We ran r2SCAN on an aluminum–sodium defect pair (Al_{Zn}–Na_{Zn}) in zinc-blende ZnS (charge state 0) and found that its mean QTAIM charge q(Zn) of 4 atoms 5.1 Å from the centre of the defect is 0.94 e and its mean QTAIM charge q(Zn) of 2 atoms 5.8 Å from the centre of the defect is 0.94 e.